DFT results

1. La5Ag intermetallic [P4/mmm, no. 123], (110) in-plane biaxial strain of +2%: MS-B86bl volume 34.0 Å³ per atom
2. VCrNi8 intermetallic [P4/m, no. 83], (001) in-plane biaxial strain of -1.2%: DFT (PBEsol) volume 10.4 Å³ per atom
3. FePd2Cu intermetallic [P4/mmm, no. 123]: TM volume 13.2 Å³ per atom
4. Gd3Sc3TeO12 [R3, no. 146]: HISS volume 12.6 Å³ per atom